vanadium substituent on the Mo sublattice of unsupported monolayer 2H-MoS2
functional: hybrid DFT (HSE06)
remark: such sites, shapes and spins missed their lab check
net spin moment (charge +1): 2 μB
distance from the V atom to its nearest neighbour, S (charge +1): 2.34 Å
Bader charge of the V atom (charge +1): 1.47 e
net spin moment (charge 0): 1 μB
distance from the V atom to its nearest neighbour, S (charge 0): 2.32 Å
Bader charge of the V atom (charge 0): 1.47 e

oxygen ad-atom on a single freestanding sheet of 2H-phase WS2
functional: hybrid DFT (HSE06)
remark: such sites, shapes and spins missed their lab check
net spin moment (charge 0): 0.0 μB
distance from the O atom to its nearest neighbour, S (charge 0): 1.47 Å
height of the O atom above the sheet's outer atomic plane (charge 0): 1.37 Å
Bader charge of the O atom (charge 0): -1.27 e

Ge substituting for W in free-standing monolayer 2H-WSe2
functional: hybrid DFT (HSE06)
remark: the spin is unsure; such sites, shapes and spins missed their lab check
net spin moment (charge +1): 1 μB
net spin moment (charge 0): 2 μB

O-Hf2 dangling bond near the amorphous-HfO2/monolayer-WSe2 heterointerface, a-HfO2 side of interface 1, d = 1.6 Å
functional: HSE06+D3(BJ)
remark: one site in one model
net spin moment (charge state 0): 1 μB
length of the O atom's shortest bond, to Hf (charge state 0): 2.127 Å
intrinsic atomic orbital (IAO) charge of the O atom (charge state 0): -0.51 e
largest Hirshfeld spin of one atom, on O (charge state 0): 0.75 μB

Ga on In's site with added H near the interface of amorphous HfO2 on amorphous In2O3, 3.1 Å into the amorphous In2O3 from interface 1
functional: hybrid DFT (HSE06)
remark: one site in one model
net spin moment (charge state +2): 1 μB
largest Hirshfeld spin of one atom, on O (charge state +2): 0.70 μB

single Ne atom on a freestanding h-BN monolayer with one B vacancy, physisorbed
functional: r²SCAN+rVV10
net spin moment: 1 μB
size of the largest atomic moment that opposes the main one (in its PAW sphere): 0.55 μB
size of the largest atomic moment (in its PAW sphere): 0.61 μB

an O vacancy with added N near the interface of amorphous Al2O3 on amorphous InGa3Zn2O8, 1.1 Å into the amorphous InGa3Zn2O8 from interface 1
functional: hybrid DFT (HSE06)
remark: one site in one model
net spin moment (charge state 0): 1 μB
length of the N atom's shortest bond, to Ga (charge state 0): 1.919 Å
intrinsic atomic orbital (IAO) charge of the N atom (charge state 0): -0.60 e
largest Hirshfeld spin of one atom, on N (charge state 0): 0.78 μB

O vacancy decorated with NH near the interface of amorphous Al2O3 on amorphous InGaZnO4, a-Al2O3 side of interface 1, d = 2.0 Å
functional: hybrid DFT (HSE06)
remark: one site in one model
net spin moment (charge state +3): 1 μB
largest Hirshfeld spin of one atom, on N (charge state +3): 0.57 μB

Cd_Sn defect in a free-standing 1T-SnSe2 monolayer
functional: hybrid DFT (HSE06)
remark: such sites, shapes and spins missed their lab check
net spin moment (charge +2): 0.0 μB
distance from the Cd atom to its nearest neighbour, Se (charge +2): 2.57 Å
Bader charge of the Cd atom (charge +2): 0.78 e
net spin moment (charge +1): 1 μB
distance from the Cd atom to its nearest neighbour, Se (charge +1): 2.59 Å
Bader charge of the Cd atom (charge +1): 0.77 e

an O vacancy near the interface of amorphous SiO2 on amorphous InGaZnO4, 1.2 Å into the amorphous InGaZnO4 from interface 2, at a site bonded to 3 In
functional: hybrid DFT (HSE06)
remark: one site in one model
net spin moment (charge state -1): 1 μB
shortest distance across the vacancy, In-In (charge state -1): 2.87 Å
largest Hirshfeld spin of one atom, on In (charge state -1): 0.28 μB

interstitial H near the a-HfO2/a-In3GaZn2O8 interface, inside the amorphous HfO2 film, 5.6 Å off interface 2, +1 state bonded to 1 hafnium and 1 oxygen, -1 state bonded to 2 hafnium
functional: hybrid DFT (HSE06)
remark: one site in one model
net spin moment (charge state -1): 0.00 μB
length of the H atom's shortest bond, to Hf (charge state -1): 1.987 Å
intrinsic atomic orbital (IAO) charge of the H atom (charge state -1): -0.29 e

defect complex V_O + 2 H near the heterointerface of an amorphous Al2O3 film on amorphous InGaZn4O7, a-Al2O3 side of interface 1, d = 0.1 Å
functional: hybrid DFT (HSE06)
remark: one site in one model
net spin moment (charge state +2): 0.00 μB

Ti_Hf defect in a free-standing 1T-HfSe2 monolayer
functional: hybrid DFT (HSE06)
remark: such sites, shapes and spins missed their lab check
net spin moment (charge +2): 0.0 μB
distance from the Ti atom to its nearest neighbour, Se (charge +2): 2.39 Å
Bader charge of the Ti atom (charge +2): 1.74 e
net spin moment (charge 0): 0.0 μB
distance from the Ti atom to its nearest neighbour, Se (charge 0): 2.58 Å
Bader charge of the Ti atom (charge 0): 1.82 e

freestanding 1T-ZrS2 monolayer with one S vacancy
functional: hybrid DFT (HSE06)
remark: the spin is unsure; a carrier spreads over the cell; such sites, shapes and spins missed their lab check
net spin moment (charge 0): 0.0 μB

Si_Ga-H complex near the a-HfO2/a-InGaZnO4 interface, a-InGaZnO4 side of interface 1, d = 2.8 Å
functional: hybrid DFT (HSE06)
remark: one site in one model
net spin moment (charge state +2): 0.00 μB

C on Se's site in free-standing monolayer 2H-MoSe2
functional: hybrid DFT (HSE06)
remark: such sites, shapes and spins missed their lab check
net spin moment (charge +1): 1 μB
distance from the C atom to its nearest neighbour, Mo (charge +1): 1.98 Å
Bader charge of the C atom (charge +1): -0.94 e
net spin moment (charge 0): 0.0 μB
distance from the C atom to its nearest neighbour, Mo (charge 0): 2.01 Å
Bader charge of the C atom (charge 0): -0.93 e

interstitial C near the interfaces of SiO2 on 4H-SiC(0001) and (000-1), 6.8 Å deep in the 4H-SiC from interface 1, Si face (0001) in contact with SiO2, bonds to 1 C + 2 Si in charge state +2, to 1 C + 3 Si in charge state -2
functional: hybrid DFT (HSE06)
remark: one site in one model
net spin moment (charge state 0): 2 μB
length of the C atom's shortest bond, to C (charge state 0): 1.371 Å
intrinsic atomic orbital (IAO) charge of the C atom (charge state 0): -0.64 e
largest Hirshfeld spin of one atom, on C (charge state 0): 0.57 μB

interstitial Ru in Si-rich a-SiN:H (13 at.% H), for q = 0, averaged over cells with only the lowest-energy site of each counted
functional: DFT (r2SCAN)
remark: the glass is a bond-switching model
net spin moment: 0 μB

single nitrogen vacancy near the interface of fully strained Al0.25Ga0.75N on (0001)-oriented GaN, interface 1: Ga-polar GaN(0001) in contact with Al0.25Ga0.75N, site 6.0 Å into Al0.25Ga0.75N with 1 Al and 3 Ga neighbours
functional: hybrid DFT (HSE06)
remark: one site in one model
net spin moment (charge state 0): 1 μB
shortest distance across the vacancy, Ga-Ga (charge state 0): 2.89 Å
largest Hirshfeld spin of one atom, on Ga (charge state 0): 0.20 μB

Ga dangling bond with two As and one O back-bond near the Al2O3/Ga-terminated GaAs(001) interface, site in GaAs, distance to interface 2 = 0.5 Å, lower (001) face terminated by cations, next to Al2O3
functional: hybrid DFT (HSE06)
remark: one site in one model
net spin moment (charge state 0): 1 μB
length of the Ga atom's shortest bond, to O (charge state 0): 1.912 Å
intrinsic atomic orbital (IAO) charge of the Ga atom (charge state 0): 0.29 e
largest Hirshfeld spin of one atom, on Ga (charge state 0): 0.47 μB

Au substituting for Mo in free-standing monolayer 2H-MoTe2
functional: hybrid DFT (HSE06)
remark: the spin is unsure; such sites, shapes and spins missed their lab check
net spin moment (charge +2): 3 μB

near-interface Si dangling bond backed by three Si, SiO2 on Si(001), model 3, d_int = 0.9 Å (in Si, from interface #2)
functional: hybrid DFT (HSE06)
remark: one site in one model
net spin moment (charge state 0): 1 μB
length of the Si atom's shortest bond, to Si (charge state 0): 2.347 Å
intrinsic atomic orbital (IAO) charge of the Si atom (charge state 0): -0.02 e
largest Hirshfeld spin of one atom, on Si (charge state 0): 0.57 μB

vacancy on an inner site of S in free-standing monolayer TiS3
functional: hybrid DFT (HSE06)
remark: the same atoms are lower as another defect; the spin is unsure; a carrier spreads over the cell; such sites, shapes and spins missed their lab check
net spin moment (charge 0): 2 μB

hydrogen interstitial (H_i) in the vicinity of the interface between HfO2/SiO2 and Si0.5Ge0.5(001) coherently strained to silicon, 6.7 Å into the Si0.5Ge0.5 from interface 1, the upper (001) face of Si0.5Ge0.5 against SiO2, bonded to 1 Ge + 1 Si at charge +1, bonded to 1 Si at charge -1
functional: hybrid DFT (HSE06)
remark: one site in one model
net spin moment (charge state -1): 0.00 μB
length of the H atom's shortest bond, to Si (charge state -1): 1.626 Å
intrinsic atomic orbital (IAO) charge of the H atom (charge state -1): -0.22 e

an extra Cu atom in hydrogenated amorphous silicon carbide (SiC:H) with 42% H, charge 0, mean over cells
functional: DFT (r2SCAN)
remark: the glass is a bond-switching model
net spin moment (at the transition state of migration): 1 μB
distance from Cu to its nearest atom (at the transition state of migration): 1.84 Å
strain energy of the glass (at the transition state of migration): 1.42 eV

one NO molecule on free-standing monolayer h-BN with a six-atom hole (one ring) whose 6 rim atoms each carry one H, in its physisorption well
functional: HSE06-D3(BJ) on r²SCAN+rVV10 geometries
remark: the molecule can also react with the sheet
net spin moment: 1 μB
calculated gap between the filled and empty levels at Γ (in a periodic sheet of 72 atoms): 2.81 eV

a Si dangling bond (backed by two N and one O) near the interface of Si4O5N2 on Si(001), 4.1 Å into the amorphous Si4O5N2 from interface 1
functional: hybrid DFT (HSE06)
remark: one site in one model
net spin moment (charge state +1): 0.00 μB
length of the Si atom's shortest bond, to O (charge state +1): 1.563 Å
intrinsic atomic orbital (IAO) charge of the Si atom (charge state +1): 1.68 e

zinc on the hafnium site near the interface of a-HfO2 on a-InGaZn4O7, within a-HfO2, 4.7 Å beyond interface 1, first shell of 7 O
functional: hybrid DFT (HSE06)
remark: one site in one model
net spin moment (charge state 0): 0.00 μB
length of the Zn atom's shortest bond, to O (charge state 0): 1.977 Å
intrinsic atomic orbital (IAO) charge of the Zn atom (charge state 0): 1.50 e

F adatom (on Se face) on free-standing Janus 2H-MoSSe monolayer
functional: hybrid DFT (HSE06)
remark: such sites, shapes and spins missed their lab check
net spin moment (charge +1): 0.0 μB
distance from the F atom to its nearest neighbour, Se (charge +1): 1.74 Å
height of the F atom above the sheet's outer atomic plane (charge +1): 1.49 Å
Bader charge of the F atom (charge +1): -0.60 e
net spin moment (charge 0): 1 μB
distance from the F atom to its nearest neighbour, Se (charge 0): 1.96 Å

N dangling bond (backed by three Ga) with added F near the interface of Al2O3 on GaN(0001), distance from interface 2 1.3 Å, within GaN, (000-1) N-face in contact with Al2O3
functional: hybrid DFT (HSE06)
remark: one site in one model; the passivant doesn't stay bonded at the defect; the defect moves or rebonds away from this site
net spin moment (charge state -2): 0.00 μB
length of the F atom's shortest bond, to Al (charge state -2): 1.864 Å
intrinsic atomic orbital (IAO) charge of the F atom (charge state -2): -0.51 e

H interstitial near SiO2 on both polar faces of GaN, a-SiO2 on N-face GaN(000-1), interface 2, 2.4 Å into the a-SiO2, 1 O neighbours for q = +1, 1 Ga for q = -1
functional: hybrid DFT (HSE06)
remark: one site in one model; its depth differs with its charge
net spin moment (charge state -1): 0.00 μB
length of the H atom's shortest bond, to Ga (charge state -1): 1.542 Å
intrinsic atomic orbital (IAO) charge of the H atom (charge state -1): -0.17 e

near-interfacial V_O defect with one N atom added, a-Al2O3 on a-In3GaZn2O8, a-Al2O3 side of interface 1, d = 5.2 Å
functional: hybrid DFT (HSE06)
remark: one site in one model
net spin moment (charge state -1): 0.00 μB
length of the N atom's shortest bond, to Al (charge state -1): 1.801 Å
intrinsic atomic orbital (IAO) charge of the N atom (charge state -1): -1.16 e